r2SCAN predicts that zirconium incorporated on the vanadium sublattice in trigonal CV2 [P-3m1, No. 164] (substitution level 1/18) has an average DOS within approximately ±0.4 eV of the Fermi level of 0.575 states/eV per atom.

PET-OMAD-S (machine-learned potential) predicts that zinc incorporated on the germanium sublattice in tetragonal Mg6SrGe2 [P4/mmm, No. 123] (substitution level 1/8) has a ΔE_sub of 0.66 eV.

HSE06 gives the (11-20) surface of Li2SrSe2 [P-3m1] (6.4 Å film) an electron affinity χ of 2.04 eV.

r2SCAN gives a film, in (10-10) orientation, of La2CaTe3 (roughly 12 Å in thickness, a {211} face of the cubic parent, outermost lanthanum substituted with lutetium) a work function Φ of 3.76 eV.